DFT results

At the r2SCAN level, a free-standing 1.96 nm thick (0001) film of Ta$_2$N (P$\bar{3}$m1) (slab of 12 atomic planes cleaved to leave Ta 1.26 Å above the underlying N plane on each face, conduction along [11$\bar{2}$0] at 300 K) (remark: not checked against measurements) shows a ballistic-limit G/W (chemical potential shift Δμ = -0.2 eV) of 12.8 G₀/nm, a ballistic-limit G/W (chemical potential shift Δμ = -0.1 eV) of 14.5 G₀/nm, a ballistic-limit G/W (chemical potential shift Δμ = +0.1 eV) of 14.8 G₀/nm and a ballistic-limit G/W (chemical potential shift Δμ = +0.2 eV) of 15.1 G₀/nm.

At the RPBE on rescaled r²SCAN geometries level, a free-standing 1.19 nm thick (111) film of Ag (Fm$\bar{3}$m) (5 atomic layers thick, top surface covered by an ordered fluorine overlayer at 6.9 atoms nm⁻², T = 300 K, current ∥ [10$\bar{1}$]) (remark: not checked against measurements) shows a G$_{ball}$/W of 9.73 G₀/nm, a Sharvin conductance per unit area of 0.621 ×10¹⁵ S/m², a ballistic conductance per unit area relative to bulk of 0.716, a conductivity relative to bulk at the same constant relaxation time of 0.583 and a ballistic conductance relative to the clean film along the same crystal direction of 0.698.

According to PBEsol on rescaled r²SCAN geometries, a free-standing 0.57 nm thick (110) film of CuAl$_2$ (I4/mcm) (atomic layers: 5, termination: Al on both faces, as-cut spacing to next Al layer: 1.35 Å, adsorbate: ordered Cl on top face, coverage: 4.9 atoms/nm², temperature: 300 K, transport direction: [001]) (remark: not checked against measurements) has a ballistic-limit G/W (chemical potential shift Δμ = +0.2 eV) of 3.80 G₀/nm.

At the PBEsol + non-self-consistent spin-orbit coupling on rescaled r²SCAN geometries level, a free-standing 2.08 nm thick (0001) film of Pt2Al3 (P-3m1) (20 atomic layers, both faces Al-terminated and cut 0.97 Å above the next Pt layer, 300 K, current along [11-20]) (remark: not checked against measurements) shows a G$_{ball}$/W of 12.5 G₀/nm, a Sharvin conductance per unit area of 0.468 ×10¹⁵ S/m², a ballistic conductance per unit area relative to bulk of 0.979 and a conductivity relative to bulk at the same constant relaxation time of 0.928.